Calculated properties

At the PBEsol on r2SCAN geometries level, a Co<sub>Ti</sub> center in orthorhombic titanium monosilicide (Pnma, No. 62) (chemical potentials bounded by the elemental phases or spontaneous vacancy formation, competing compounds not considered) (remark: not checked against measurements) shows a dissolution energy of Co from bulk Co (Ti-rich) of 2.31 eV and a dissolution energy of Co from bulk Co (Si-rich) of 0.60 eV.
At the PBEsol ΔSCF on r2SCAN+rVV10 geometries level, a C atom (bonded to 3 H and O; one of 4 alike) of intact adsorbed Ti(OMe)4 on Si(100)-(2×1):H,OH with one of each on every dimer and all OH along the same edge of the row (surface coverage 0.85 nm⁻²) (remark: not checked against measurements; the surface is metastable, as it has a lower form; at best metastable, as a reacted form is lower) shows a core-level C 1s binding-energy shift (relative to C bonded to 3 H and O in gaseous Ti(OMe)4) of -0.88 eV.
According to ωB97M-V/SMD//B3LYP-D4, the breaking of the Ta-O bond in a cluster model of Ta<sub>2</sub>O<sub>5</sub>, TaO(OH)<sub>2</sub>-OTaO(OH)<sub>2</sub>, on reaction with HF in the aqueous phase (2 additional explicit waters, etchant concentration 1 mol/L, via initial coordination of the entering group to the metal) (remark: this method missed its lab check; the vibrations don't confirm a saddle; includes the metal's uptake of water; the metal may hold too few waters; forms with a further bridge, which can be much lower, were left out) has a ΔE<sub>elec</sub> of the Ta–O bond-breaking transition state TS2 vs. separated reactants of -95.9 kJ mol⁻¹.
At the HSE06 hybrid DFT level, an Os<sub>Hf</sub> center in monoclinic hafnium oxide (charge +2, spin 1, about C1 symmetry, nucleus: O with 1 Os at 2.09 Å, 3 Hf at 2.22 to 2.30 Å and 2 O at 2.38 to 2.39 Å, 2.09 Å from the atom with the most spin) shows a p-orbital spin population in the atom's PAW sphere of -0.013 electrons.
According to r2SCAN meta-GGA, vacancy-assisted Ti migration in tetragonal iridium oxide (P4<sub>2</sub>/mnm, No. 136) (substitutional on the Ir site, paired with V_Ir) (remark: this method missed its lab check; a lower path may be missing) has an E<sub>a</sub> for diffusion at constant c<sub>v</sub> of 4.73 eV.
At the r2SCAN meta-GGA level, dissolved Au in MoP (P-6m2) (rich limits set by the pure elements or spontaneous vacancies, ignoring other compounds) (remark: this method missed its lab check; this route is in doubt) shows a Q (V_Mo mechanism, equilibrium, Mo-rich, from the most stable site) of 7.24 eV and an equilibrium activation energy for diffusion by the Mo vacancy mechanism, relative to its most stable site (P-rich limit) of 4.37 eV.
According to r2SCAN meta-GGA, cubic calcium oxide (Fm-3m, No. 225) (under (001)[110] shear, all other stress components relaxed) has a Ca-O bond length (most elongated bond of this type) under a shear strain of 0% of 2.396 Å, a Ca-O bond length (most elongated bond of this type) under a shear strain of 1.4% of 2.396 Å, a Ca-O bond length (most elongated bond of this type) under a shear strain of 3.5% of 2.398 Å, a Ca-O bond length (most elongated bond of this type) under a shear strain of 7% of 2.405 Å, a Ca-O bond length (most elongated bond of this type) under a shear strain of 10.5% of 2.416 Å and a Ca-O bond length (most elongated bond of this type) under a shear strain of 14% of 2.432 Å.
According to DFT-LDA, perovskite SrZrO<sub>3</sub> with 1 substitutional Zn_Zr and 1 V_O in 8 formula units (lowest-energy config. found, stress = 0, SG P1, pseudocubic a ≤ b ≤ c) (remark: not checked against measurements; includes local shifts around the defects) has an avg. Zr polar shift ∥ a of 0.038 Å, a mean polar off-centring of zirconium along the b axis of 0.014 Å, a mean Zr polar displacement ⟨u<sub>c</sub>⟩ of 0.006 Å and a formal-charge ionic polarization of 4.8 μC/cm2.
At the HSE06 hybrid DFT level, Ge on Zr's site next to Ge on Zr's site in monoclinic ZrO2 (P21/c) (charge -1, spin 1/2, about C1 symmetry, nucleus: O with 3 Zr at 2.13 to 2.18 Å, 2.54 Å from the atom with the most spin) (remark: this charge is never the stable one) shows a p-orbital spin population in the atom's PAW sphere of 0.065 electrons.
According to r2SCAN meta-GGA, bulk GaSb (F-43m) in which 1.56% of the gallium sites are occupied by zinc (impurity density 2.7×10²⁰ cm⁻³) (periodically arranged neutral impurities, cell dimensions from r2SCAN+rVV10 for the undoped crystal, no spin-orbit interaction) (remark: the same calculation in HSE06 missed its lab check) has a calculated doped-minus-undoped band gap difference using the host-like band edges of -0.007 eV.
According to r2SCAN on HSE06 geometries, a Ti<sub>i</sub> center in diamond-cubic germanium (Fd-3m, No. 227) (at the measured lattice, charge +1, spin 3/2, about Td symmetry, nucleus: Ge with 4 Ge at 2.44 to 2.45 Å, 4.71 Å from the atom with the most spin, mean of 12 alike) (remark: the isotropic part lacks core polarization) has an isotropic hyperfine coupling A<sub>iso</sub> of the ⁷³Ge nucleus of -0.81 MHz and a ⁷³Ge dipolar hyperfine constant T (A∥ = a<sub>iso</sub> + 2T) of 0.04 MHz.
At the r2SCAN meta-GGA level, a Ge vacancy with added H near the interface of pseudomorphic Si0.5Ge0.5 on Si(001) (located in Si<sub>0.5</sub>Ge<sub>0.5</sub>, interface 1 at a distance of 3.5 Å) (remark: one site in one model; this method missed its lab check) shows a r(Si-H) at charge 0 of 1.488 Å, a harmonic Si–H stretching wavenumber in charge state 0 of 2130 1/cm, an anharmonic ν̃(Si–H) stretch, charge state 0 of 2023 1/cm, a harmonic Si–²H stretching frequency, charge state 0 of 1533 1/cm and an anharmonic Si–D stretching-mode wavenumber (q = 0) of 1478 1/cm.